First-principles data

compound & space group & method & remark & mixing enthalpy with respect to P$\bar{4}$2m MgScRhPt and P$\bar{4}$2m MgTiRhPt [meV/atom] \\
\hline
Pt$_{2}$Rh$_{2}$TiScMg$_{2}$ & P$\bar{4}$2m, #111 & GGA-PBEsol & doubtful: the cell and its end members may not have kept one structure & 11.91 \\